At the HSE06 level, a Mg–F defect pair (MgHf–FO) in monoclinic hafnium oxide (P2$_1$/c, monoclinic) (charge 0, spin 1/2, on the O site with 3 Hf at a mean 2.08 Å, about C1 symmetry, nucleus: O with 3 Hf at 2.04 to 2.18 Å, 2.64 Å from the atom with the most spin) (remark: this charge is never the stable one; the sign means little, as η is near 1) shows a ¹⁷O C$_Q$ of 1.48 MHz and an asymmetry of the EFG tensor of 0.99. According to r2SCAN on HSE06 geometries, a Ta–N defect pair (TaHf–NO) in HZO (Pc, monoclinic) (polar orthorhombic phase, Hf and Zr in alternate (001) planes, charge +1, spin 1/2, on the O site with 2 Hf and 1 Zr at a mean 2.11 Å, about C1 symmetry, nucleus: O with 2 Hf at 2.03 to 2.16 Å and 1 Zr at 2.15 Å, 2.68 Å from the atom with the most spin) (remark: this charge is never the stable one) has a ¹⁷O C$_Q$ of 1.64 MHz and a spin density integrated over the atom's Voronoi cell of 0.042 electrons. According to r2SCAN on HSE06 geometries, an Y–C defect pair (YZr–CO) in baddeleyite (zirconia) (charge 0, spin 1/2, on the O site with 3 Zr at a mean 2.09 Å, about C1 symmetry, nucleus: O with 1 C at 1.44 Å and 3 Zr at 2.24 to 2.26 Å, 1.44 Å from the atom with the most spin) has a ¹⁷O C$_Q$ of -7.24 MHz and a spin density integrated over the atom's Voronoi cell of 0.076 electrons. At the r2SCAN on HSE06 geometries level, an O–La defect pair ($\mathrm{O_{i}}$–$\mathrm{La_{Al}}$) in alpha-alumina (R$\bar{3}$c, rhombohedral) (charge +1, spin 1/2, about C1 symmetry, nucleus: O with 1 O at 1.32 Å, 2 Al at 1.89 to 2.09 Å and 1 La at 2.61 Å, 1.32 Å from the atom with the most spin) shows a ¹⁷O C$_Q$ of -14.6 MHz and a spin density integrated over the atom's Voronoi cell of 0.276 electrons. According to r2SCAN on HSE06 geometries, Ga on Si's site next to interstitial Li in alpha-quartz SiO2 (P3221) (charge -1, spin 1/2, about C1 symmetry, nucleus: O with 1 Si at 1.57 Å and 1 Ga at 1.88 Å, 1.88 Å from the atom with the most spin) (remark: this charge is never the stable one; the sign means little, as η is near 1) has a ¹⁷O C$_Q$ of -2.88 MHz.